{"compound": "NaSr3NbO6", "space_group": "R-3c", "method": "DFT (r2SCAN)", "ρ [g/cm^3]": 4.93, "energy relative to the most stable decomposition products [meV per atom]": -36, "atomization energy per atom [eV/atom]": 5.70}
{"compound": "Hf2TaMn3", "space_group": "P63/mmc", "method": "r²SCAN+rVV10", "ρ [g/cm^3]": 11.85, "energy relative to the most stable decomposition products [meV per atom]": 12, "atomization energy per atom [eV/atom]": 5.49, "DOS at the Fermi level [per eV per atom]": 0.76}
{"compound": "IrZr3", "space_group": "No. 121", "method": "DFT (r2SCAN)", "ρ [g/cm^3]": 9.30, "energy relative to the most stable decomposition products [meV per atom]": 1, "atomization energy per atom [eV/atom]": 6.62, "DOS at the Fermi level [per eV per atom]": 1.00}
{"compound": "RuSiTi", "space_group": "No. 46", "method": "DFT (r2SCAN)", "ρ [g/cm^3]": 6.95, "energy relative to the most stable decomposition products [meV per atom]": -14, "atomization energy per atom [eV/atom]": 6.14, "DOS at the Fermi level [per eV per atom]": 0.31}
{"compound": "Ga2O6Sr3", "space_group": "No. 14", "method": "DFT (r2SCAN)", "ρ [g/cm^3]": 4.68, "energy relative to the most stable decomposition products [meV per atom]": 33, "atomization energy per atom [eV/atom]": 5.19}
{"compound": "CuPtRbSe5", "space_group": "No. 11", "method": "r²SCAN+rVV10", "ρ [g/cm^3]": 6.13, "energy relative to the most stable decomposition products [meV per atom]": 47, "atomization energy per atom [eV/atom]": 3.56}
{"compound": "chalcopyrite CuInS2", "space_group": "I-42d", "method": "r²SCAN+rVV10", "ρ [g/cm^3]": 4.81, "energy relative to the most stable decomposition products [meV per atom]": -34, "atomization energy per atom [eV/atom]": 3.85, "experiment": "density 4.74 g/cm³ (roquesite, X-ray density)"}
{"compound": "SSb4Sc5", "space_group": "No. 139", "method": "DFT (r2SCAN)", "ρ [g/cm^3]": 5.15, "energy relative to the most stable decomposition products [meV per atom]": 55, "atomization energy per atom [eV/atom]": 4.60, "DOS at the Fermi level [per eV per atom]": 0.26}
{"compound": "K4P2Zn", "space_group": "No. 166", "method": "DFT (r2SCAN)", "ρ [g/cm^3]": 1.97, "energy relative to the most stable decomposition products [meV per atom]": -75, "atomization energy per atom [eV/atom]": 2.19}
{"compound": "Tc4Fe3Ga2", "space_group": "P-1", "system": "no spin", "method": "DFT (r2SCAN)", "ρ [g/cm^3]": 10.04, "atomization energy per atom [eV/atom]": 4.74, "DOS at the Fermi level [per eV per atom]": 1.101}
{"compound": "Ca4Bi2O", "space_group": "I4/mmm", "method": "DFT (r2SCAN)", "ρ [g/cm^3]": 5.33, "energy relative to the most stable decomposition products [meV per atom]": -59, "atomization energy per atom [eV/atom]": 3.98}
{"compound": "F6Na3Sc", "space_group": "No. 146", "method": "DFT (r2SCAN)", "ρ [g/cm^3]": 2.85, "energy relative to the most stable decomposition products [meV per atom]": -16, "atomization energy per atom [eV/atom]": 4.76, "experiment": "F6Na3Sc (β, P21/c): density 2.87 g/cm³ (X-ray density, X-ray diffraction)"}
{"compound": "Bi2Si2O7", "space_group": "C2/m", "method": "DFT (r2SCAN)", "ρ [g/cm^3]": 6.38, "energy relative to the most stable decomposition products [meV per atom]": 53, "atomization energy per atom [eV/atom]": 5.31}
{"compound": "Mg6Zn7", "space_group": "No. 166", "method": "DFT (r2SCAN)", "ρ [g/cm^3]": 4.49, "energy relative to the most stable decomposition products [meV per atom]": 17, "atomization energy per atom [eV/atom]": 1.70, "DOS at the Fermi level [per eV per atom]": 0.29}
{"compound": "AuPSi", "space_group": "No. 160", "method": "r²SCAN+rVV10", "ρ [g/cm^3]": 7.07, "energy relative to the most stable decomposition products [meV per atom]": -92, "atomization energy per atom [eV/atom]": 4.27}
{"compound": "MoNNb", "space_group": "No. 129", "method": "DFT (r2SCAN)", "ρ [g/cm^3]": 9.05, "energy relative to the most stable decomposition products [meV per atom]": -6, "atomization energy per atom [eV/atom]": 6.51, "DOS at the Fermi level [per eV per atom]": 0.27}